DFT results

AuGa<sub>3</sub> [No. 223] was studied in vdW-DF-cx, where its theoretical band gap E<sub>g</sub> equals 0.0 eV.